Simulation summary

At the level of a mean-field microkinetic model on optB88-vdW//rev-vdW-DF2 (worse than guessing on published processes), thermal atomic layer deposition of CoSi2 on the Co/Si-terminated CoSi2(110) surface using Co(iPr-amd)_2 followed by Si2H6 (doses: 10 Pa for 2 s then 100 Pa for 10 s, with 5 s purges, iPr-amd: N,N'-diisopropylacetamidinate) (remark: this model missed its lab check; the precursor already loosens a ligand as it lands; the model has no sink for the precursor's carbon, so any that stays limits growth; no growth of CoSi2, with solid C favoured; that may be false, as this functional puts deposition too far uphill) shows a net Co growth per cycle (100 °C) of 0.00 atoms/nm², a net Si growth per cycle (100 °C) of 0.00 atoms/nm², a net Co growth per cycle (200 °C) of 0.00 atoms/nm², a net Si growth per cycle (200 °C) of 0.00 atoms/nm², a net Co growth per cycle (400 °C) of 0.00 atoms/nm² and a net Si growth per cycle (400 °C) of 0.00 atoms/nm².